compound; symmetry; system; theory; remark; result
intermetallic TaRhNi4; #216; -; HSE; -; "VRH Poisson's ratio 0.309; longitudinal sound speed in the polycrystalline material 5.793 km/s; transverse wave speed cT in a polycrystalline solid 3.045 km/s; Debye characteristic temperature from elastic data 444.7 K"
WMo3S6Se2; Imm2; neutral Se vacancy, 24-atom cell, from the pure elements; r2SCAN+rVV10; doubtful: it includes the strain energy of another functional's geometry; formation energy E_f 3.0 eV
2H-WS2; P63/mmc; Gd substituting for W, 1 in 8; rVV10; -; "lattice parameter a 3.300 Å; c lattice constant 12.36 Å; doped-site bond distance d_avg, averaged over the 6 nearest neighbours 2.625 Å; volume change per atom 4.393 %"
orthorhombic thallium(I) bromide; -; neutral Br vacancy (V_Br), 24-site supercell; SCAN; -; "total spin magnetic moment of the cell 0.907 μB; largest on-site spin moment 0.083 μB"
In5Ga2Te5Se2; #1; neutral In vacancy (V_In) (site 2 of 5), supercell size: 42 atoms, reference: pure elements; SOGGA; doubtful: it includes the strain energy of another functional's geometry; formation energy E_f 0.3 eV
calcium copper arsenide (CaCu2As2); #129; -; HSEsol; -; average DOS within approximately ±0.2 eV of the Fermi level 0.230 states/eV per atom
cesium beryllium iodide (CsBe2I5); #5; neutral Cs vacancy (V_Cs), 32-site supercell; PBEsol+D3(BJ); doubtful: the moment doesn't fit the electron count, so bands are partly filled on this k-mesh; "total spin magnetic moment of the cell 0.857 μB; largest on-site spin moment 0.063 μB"
zirconium zinc nitride (Zr2ZnN); #63; (100) slab, 8.1 Å thick film; HISS; -; workfunction 3.1 eV
HgGeTe; #156; Ga on the Hg site (Ga_Hg), 25% Ga-doped; r2SCAN+rVV10; -; average DOS within approximately ±0.4 eV of the Fermi level 0.321 states/eV per atom
intermetallic VFePt2; #59; -; GGA-PBEsol; doubtful; "average DOS within approximately ±0.2 eV of the Fermi level 0.606 states/eV per atom; spin polarisation of the electronic states near the Fermi level -20.32 %; largest on-site spin moment 2.476 μB"
calcium magnesium carbide (CaMg3C6); #6; -; Hartree-Fock; -; computed bandgap energy 7.6 eV
barium ruthenium indium oxide (Ba2RuInO6); #225; -; PBE0; not the ground state; "computed largest energy gap near the Fermi level 3.153 eV; computed occupied-unoccupied gap 3.153 eV; largest on-site spin moment 2.124 μB"
Ag6Al; R-3; (0001) surface, 9.3 Å film; DFT-LDA; -; workfunction 4.8 eV
PdAl2; Pnma; Ag substituting for Pd, 1 in 8; HSE; -; average DOS within approximately ±0.4 eV of the Fermi level 0.196 states/eV per atom
InGa3Te3Se; #156; Hg on the Ga site (Hg_Ga) (site 1 of 3), substituted fraction x = 1/12; HSE06+D3(BJ); doubtful; "total spin magnetic moment of the cell 0.500 μB; largest on-site spin moment 0.053 μB"
Hf2Si (dihafnium silicide); #189; (10-10) slab, 12.5 Å thick film; GGA-PBEsol; -; workfunction 3.9 eV
intermetallic NbW; #38; (110) slab, 8.3 Å thick film; r²SCAN; -; "average distance from each atom to its closest neighbor 2.637 Å; slab thickness d between the centres of the outermost atoms 7.132 Å; separation of the closest pair of atoms 2.475 Å"
In2PSb; P3m1; Ge substituting for P, 1 in 9; r2SCAN+SOC; -; average DOS within approximately ±0.4 eV of the Fermi level 0.127 states/eV per atom
MoWO6; P4mm; neutral W vacancy, 32-atom cell; HSEsol; doubtful: the cell's symmetry or starting geometry may have kept it from a lower structure; "computed largest energy gap near the Fermi level 1.739 eV; computed occupied-unoccupied gap 0.321 eV"
copper gallium germanide (CuGaGe); #216; Cd on the Ga site (Cd_Ga), substituted fraction x = 1/8; r²SCAN; -; "lattice parameter a 5.826 Å; doped-site bond distance d_avg, averaged over the 4 nearest neighbours 2.602 Å; volume change per atom 1.412 %"
D03 Fe3Ge; -; Cr on the Fe site (Cr_Fe) (next to 8 Fe), substituted fraction x = 1/24; SevenNet-0 (machine-learned potential); -; substitution energy 0.1 eV
intermetallic Ti2Ir3Rh3; #187; Mn on the Ti site (Mn_Ti) (site 2 of 2), substituted fraction x = 1/6; r2SCAN+rVV10; -; "average DOS within approximately ±0.4 eV of the Fermi level 0.753 states/eV per atom; spin polarisation of the electronic states near the Fermi level 2.66 %; total spin magnetic moment of the cell 3.123 μB; largest on-site spin moment 3.643 μB"
intermetallic MgYAuCu; #216; -; GGA-PBEsol; -; lowest q = 0 optical phonon frequency ν_opt (minus sign if imaginary) 71.07 1/cm
calcium gold gallium germanide (CaAu2GaGe); #129; (100) slab, 8.6 Å thick film; WC; -; workfunction 3.9 eV